Relaxed structures from a DFT study of CF2 adsorbed on bare Nb(110)

They can include metastable forms and reference structures, such as a clean host or a free molecule. Learned potentials proposed many of the starting structures, and made any amorphous part.

A slab (CF2Nb64), relaxed in r2SCAN+rVV10 with the first 32 atoms held:
67
Lattice="11.4108 0 0 -3.8036 10.7582 0 0 0 24" pbc="T T F"
Nb 0.951 1.345 5
Nb 3.804 1.345 5
Nb 6.656 1.345 5
Nb 9.509 1.345 5
Nb 0 4.034 5
Nb 2.853 4.034 5
Nb 5.705 4.034 5
Nb 8.558 4.034 5
Nb -0.951 6.724 5
Nb 1.902 6.724 5
Nb 4.755 6.724 5
Nb 7.607 6.724 5
Nb -1.902 9.413 5
Nb 0.951 9.413 5
Nb 3.804 9.413 5
Nb 6.656 9.413 5
Nb 0 0 7.329
Nb 2.853 0 7.329
Nb 5.705 0 7.329
Nb 8.558 0 7.329
Nb -0.951 2.689 7.329
Nb 1.902 2.689 7.329
Nb 4.755 2.689 7.329
Nb 7.607 2.689 7.329
Nb -1.902 5.379 7.329
Nb 0.951 5.379 7.329
Nb 3.804 5.379 7.329
Nb 6.656 5.379 7.329
Nb -2.853 8.069 7.329
Nb 0 8.069 7.329
Nb 2.853 8.069 7.329
Nb 5.705 8.069 7.329
Nb 0.957 1.328 9.64
Nb 3.803 1.333 9.632
Nb 5.708 4.037 9.625
Nb -1.899 9.406 9.647
Nb 0.949 9.412 9.643
Nb 9.509 1.343 9.677
Nb 6.666 1.351 9.664
Nb 0.012 4.022 9.655
Nb 2.856 4.044 9.659
Nb 8.564 4.03 9.684
Nb -0.951 6.723 9.665
Nb 1.895 6.724 9.674
Nb 4.733 6.735 9.697
Nb 7.61 6.737 9.669
Nb 3.783 9.424 9.655
Nb 6.635 9.415 9.671
Nb 8.537 0 11.918
Nb -0.891 2.641 11.908
Nb 4.726 2.644 11.885
Nb 1.882 2.681 11.87
Nb -1.771 5.308 11.868
Nb 3.824 5.342 11.945
Nb 0.944 5.377 11.911
Nb 6.706 5.449 11.944
Nb -0.024 8.081 11.91
Nb 2.783 8.117 11.919
Nb 5.573 8.169 11.932
Nb -3.786 10.744 11.863
Nb -0.954 10.705 11.885
Nb 1.893 10.751 11.889
Nb 7.558 2.735 11.96
Nb -2.852 8.08 11.98
C 5.683 4.067 13.139
F 7.066 7.175 13.308
F 5.652 4.036 14.513

A slab (CF2Nb64), relaxed in r2SCAN+rVV10 with the first 32 atoms held:
67
Lattice="11.4108 0 0 -3.8036 10.7582 0 0 0 24" pbc="T T F"
Nb 0.951 1.345 5
Nb 3.804 1.345 5
Nb 6.656 1.345 5
Nb 9.509 1.345 5
Nb 0 4.034 5
Nb 2.853 4.034 5
Nb 5.705 4.034 5
Nb 8.558 4.034 5
Nb -0.951 6.724 5
Nb 1.902 6.724 5
Nb 4.755 6.724 5
Nb 7.607 6.724 5
Nb -1.902 9.413 5
Nb 0.951 9.413 5
Nb 3.804 9.413 5
Nb 6.656 9.413 5
Nb 0 0 7.329
Nb 2.853 0 7.329
Nb 5.705 0 7.329
Nb 8.558 0 7.329
Nb -0.951 2.689 7.329
Nb 1.902 2.689 7.329
Nb 4.755 2.689 7.329
Nb 7.607 2.689 7.329
Nb -1.902 5.379 7.329
Nb 0.951 5.379 7.329
Nb 3.804 5.379 7.329
Nb 6.656 5.379 7.329
Nb -2.853 8.069 7.329
Nb 0 8.069 7.329
Nb 2.853 8.069 7.329
Nb 5.705 8.069 7.329
Nb 0.953 1.344 9.641
Nb 9.515 1.335 9.633
Nb 0.005 4.031 9.635
Nb 8.576 4.02 9.643
Nb 6.657 9.428 9.628
Nb 6.653 1.338 9.659
Nb 3.801 1.353 9.651
Nb 2.861 4.03 9.657
Nb 5.718 4.032 9.678
Nb -0.976 6.739 9.684
Nb 1.889 6.737 9.667
Nb 4.759 6.71 9.707
Nb 7.6 6.726 9.671
Nb -1.921 9.424 9.664
Nb 0.92 9.432 9.672
Nb 3.792 9.407 9.673
Nb 5.639 0.029 11.884
Nb 11.367 0.019 11.897
Nb 2.787 0.07 11.923
Nb 1.944 2.647 11.89
Nb -0.931 2.664 11.883
Nb 4.787 2.697 11.903
Nb 7.654 2.659 11.895
Nb 0.93 5.341 11.885
Nb 6.783 5.295 11.901
Nb 9.472 5.368 11.879
Nb 2.833 8.1 11.938
Nb 5.753 8.102 11.95
Nb 8.467 8.111 11.918
Nb 4.752 10.756 11.874
Nb 3.798 5.363 11.977
Nb -0.074 8.131 11.967
C 1.499 6.93 13.145
F 4.463 6.993 13.301
F 1.547 6.933 14.511

A slab (CF2Nb64), relaxed in rev-vdW-DF2 with the first 32 atoms held:
67
Lattice="11.4062 0 0 -3.8021 10.7539 0 0 0 23.9904" pbc="T T F"
Nb 0.951 1.345 4.998
Nb 3.803 1.345 4.998
Nb 6.653 1.345 4.998
Nb 9.505 1.345 4.998
Nb 0 4.032 4.998
Nb 2.852 4.032 4.998
Nb 5.703 4.032 4.998
Nb 8.555 4.032 4.998
Nb -0.951 6.721 4.998
Nb 1.901 6.721 4.998
Nb 4.753 6.721 4.998
Nb 7.604 6.721 4.998
Nb -1.901 9.409 4.998
Nb 0.951 9.409 4.998
Nb 3.803 9.409 4.998
Nb 6.653 9.409 4.998
Nb 0 0 7.326
Nb 2.852 0 7.326
Nb 5.703 0 7.326
Nb 8.555 0 7.326
Nb -0.951 2.688 7.326
Nb 1.901 2.688 7.326
Nb 4.753 2.688 7.326
Nb 7.604 2.688 7.326
Nb -1.901 5.377 7.326
Nb 0.951 5.377 7.326
Nb 3.803 5.377 7.326
Nb 6.653 5.377 7.326
Nb -2.852 8.066 7.326
Nb 0 8.066 7.326
Nb 2.852 8.066 7.326
Nb 5.703 8.066 7.326
Nb 0.956 1.34 9.651
Nb 3.804 1.344 9.656
Nb 6.655 1.344 9.665
Nb 9.508 1.34 9.652
Nb 0.004 4.032 9.652
Nb 2.86 4.034 9.669
Nb 5.697 4.035 9.671
Nb 8.559 4.03 9.661
Nb -0.95 6.72 9.664
Nb 1.891 6.72 9.679
Nb 4.745 6.726 9.713
Nb 7.6 6.726 9.671
Nb -1.9 9.408 9.656
Nb 0.941 9.416 9.669
Nb 3.8 9.419 9.68
Nb 6.655 9.401 9.669
Nb 2.824 0.019 11.91
Nb 5.658 0.045 11.916
Nb 8.526 0.005 11.873
Nb -0.943 2.683 11.889
Nb 1.924 2.693 11.872
Nb 4.755 2.689 11.9
Nb 7.643 2.656 11.904
Nb 6.706 5.34 11.885
Nb -1.857 5.351 11.904
Nb 0.936 5.402 11.873
Nb -2.851 8.062 11.9
Nb -0.057 8.092 11.916
Nb 7.607 10.73 11.872
Nb 3.873 5.372 12.014
Nb 5.732 7.999 12.014
Nb 2.776 8.118 11.986
C 3.981 7.267 13.533
F 3.761 6.059 14.293
F 5.045 7.877 14.293

A slab (CF2Nb64), relaxed in vdW-DF2 with the first 32 atoms held:
67
Lattice="11.7131 0 0 -3.9044 11.0433 0 0 0 24.636" pbc="T T F"
Nb 0.976 1.381 5.133
Nb 3.905 1.381 5.133
Nb 6.832 1.381 5.133
Nb 9.761 1.381 5.133
Nb 0 4.141 5.133
Nb 2.929 4.141 5.133
Nb 5.856 4.141 5.133
Nb 8.785 4.141 5.133
Nb -0.976 6.902 5.133
Nb 1.952 6.902 5.133
Nb 4.881 6.902 5.133
Nb 7.809 6.902 5.133
Nb -1.952 9.662 5.133
Nb 0.976 9.662 5.133
Nb 3.905 9.662 5.133
Nb 6.832 9.662 5.133
Nb 0 0 7.523
Nb 2.929 0 7.523
Nb 5.856 0 7.523
Nb 8.785 0 7.523
Nb -0.976 2.76 7.523
Nb 1.952 2.76 7.523
Nb 4.881 2.76 7.523
Nb 7.809 2.76 7.523
Nb -1.952 5.521 7.523
Nb 0.976 5.521 7.523
Nb 3.905 5.521 7.523
Nb 6.832 5.521 7.523
Nb -2.929 8.283 7.523
Nb 0 8.283 7.523
Nb 2.929 8.283 7.523
Nb 5.856 8.283 7.523
Nb 0.983 1.375 9.908
Nb 3.906 1.38 9.912
Nb 6.835 1.379 9.919
Nb 9.765 1.377 9.908
Nb 0.005 4.138 9.907
Nb 2.938 4.141 9.926
Nb 5.847 4.144 9.925
Nb 8.789 4.138 9.918
Nb -0.975 6.9 9.918
Nb 1.943 6.899 9.936
Nb 7.803 6.91 9.925
Nb -1.952 9.661 9.911
Nb 0.968 9.668 9.926
Nb 3.903 9.672 9.936
Nb 6.836 9.653 9.926
Nb 4.871 6.909 9.971
Nb 2.896 0.022 12.217
Nb 5.812 0.043 12.223
Nb 8.752 0.009 12.176
Nb 7.852 2.724 12.21
Nb -0.969 2.755 12.198
Nb 1.985 2.765 12.18
Nb 4.883 2.766 12.208
Nb -1.903 5.493 12.21
Nb 0.957 5.548 12.176
Nb 6.881 5.487 12.183
Nb -0.055 8.31 12.223
Nb 8.781 8.278 12.208
Nb 7.815 11.011 12.18
Nb 3.977 5.51 12.33
Nb 5.892 8.216 12.33
Nb 2.836 8.347 12.308
C 4.046 7.492 13.877
F 3.859 6.228 14.638
F 5.174 8.09 14.639

A slab (CF2Nb64), relaxed in rev-vdW-DF2 with the first 32 atoms held:
67
Lattice="11.4062 0 0 -3.8021 10.7539 0 0 0 23.9904" pbc="T T F"
Nb 0.951 1.345 4.998
Nb 3.803 1.345 4.998
Nb 6.653 1.345 4.998
Nb 9.505 1.345 4.998
Nb 0 4.032 4.998
Nb 2.852 4.032 4.998
Nb 5.703 4.032 4.998
Nb 8.555 4.032 4.998
Nb -0.951 6.721 4.998
Nb 1.901 6.721 4.998
Nb 4.753 6.721 4.998
Nb 7.604 6.721 4.998
Nb -1.901 9.409 4.998
Nb 0.951 9.409 4.998
Nb 3.803 9.409 4.998
Nb 6.653 9.409 4.998
Nb 0 0 7.326
Nb 2.852 0 7.326
Nb 5.703 0 7.326
Nb 8.555 0 7.326
Nb -0.951 2.688 7.326
Nb 1.901 2.688 7.326
Nb 4.753 2.688 7.326
Nb 7.604 2.688 7.326
Nb -1.901 5.377 7.326
Nb 0.951 5.377 7.326
Nb 3.803 5.377 7.326
Nb 6.653 5.377 7.326
Nb -2.852 8.066 7.326
Nb 0 8.066 7.326
Nb 2.852 8.066 7.326
Nb 5.703 8.066 7.326
Nb 0.955 1.33 9.647
Nb 3.8 1.33 9.633
Nb 5.708 4.034 9.632
Nb -1.897 9.403 9.648
Nb 0.949 9.405 9.65
Nb 6.662 1.348 9.669
Nb 9.502 1.344 9.682
Nb 0.01 4.021 9.662
Nb 2.855 4.042 9.664
Nb 8.559 4.028 9.687
Nb -0.95 6.72 9.67
Nb 1.898 6.719 9.681
Nb 4.734 6.732 9.697
Nb 7.609 6.734 9.672
Nb 3.784 9.419 9.661
Nb 6.635 9.412 9.674
Nb 8.537 0.003 11.919
Nb -0.901 2.643 11.911
Nb 4.72 2.638 11.888
Nb 1.882 2.681 11.877
Nb -1.78 5.312 11.879
Nb 0.951 5.373 11.914
Nb 6.707 5.444 11.95
Nb -0.026 8.075 11.912
Nb 2.792 8.106 11.922
Nb 5.583 8.159 11.933
Nb -3.784 10.736 11.872
Nb -0.956 10.707 11.889
Nb 1.894 10.742 11.894
Nb 7.55 2.735 11.967
Nb 3.836 5.339 11.952
Nb -2.842 8.073 11.98
C 5.681 4.057 13.154
F 7.065 7.178 13.34
F 5.65 4.029 14.537

A slab (CF2Nb64), relaxed in vdW-DF2 with the first 32 atoms held:
67
Lattice="11.7131 0 0 -3.9044 11.0433 0 0 0 24.636" pbc="T T F"
Nb 0.976 1.381 5.133
Nb 3.905 1.381 5.133
Nb 6.832 1.381 5.133
Nb 9.761 1.381 5.133
Nb 0 4.141 5.133
Nb 2.929 4.141 5.133
Nb 5.856 4.141 5.133
Nb 8.785 4.141 5.133
Nb -0.976 6.902 5.133
Nb 1.952 6.902 5.133
Nb 4.881 6.902 5.133
Nb 7.809 6.902 5.133
Nb -1.952 9.662 5.133
Nb 0.976 9.662 5.133
Nb 3.905 9.662 5.133
Nb 6.832 9.662 5.133
Nb 0 0 7.523
Nb 2.929 0 7.523
Nb 5.856 0 7.523
Nb 8.785 0 7.523
Nb -0.976 2.76 7.523
Nb 1.952 2.76 7.523
Nb 4.881 2.76 7.523
Nb 7.809 2.76 7.523
Nb -1.952 5.521 7.523
Nb 0.976 5.521 7.523
Nb 3.905 5.521 7.523
Nb 6.832 5.521 7.523
Nb -2.929 8.283 7.523
Nb 0 8.283 7.523
Nb 2.929 8.283 7.523
Nb 5.856 8.283 7.523
Nb 0.978 1.367 9.902
Nb 3.901 1.364 9.887
Nb 6.836 1.387 9.925
Nb 9.756 1.381 9.936
Nb 0.01 4.13 9.919
Nb 2.934 4.147 9.921
Nb 5.861 4.144 9.887
Nb 8.785 4.139 9.94
Nb -0.973 6.901 9.924
Nb 1.952 6.898 9.933
Nb 7.818 6.917 9.924
Nb -1.947 9.655 9.908
Nb 0.973 9.658 9.906
Nb 3.885 9.673 9.917
Nb 6.812 9.666 9.931
Nb 4.864 6.913 9.956
Nb 8.76 0.009 12.23
Nb -0.934 2.717 12.22
Nb 4.852 2.714 12.21
Nb 1.926 2.751 12.185
Nb -1.83 5.457 12.181
Nb 0.989 5.514 12.224
Nb -0.029 8.287 12.222
Nb 2.87 8.318 12.23
Nb 5.716 8.392 12.239
Nb -3.892 11.032 12.175
Nb -0.979 10.995 12.196
Nb 1.937 11.032 12.201
Nb 7.76 2.805 12.265
Nb 3.924 5.488 12.255
Nb 6.882 5.576 12.272
Nb -2.905 8.279 12.284
C 5.816 4.175 13.471
F 7.233 7.389 13.655
F 5.793 4.147 14.894
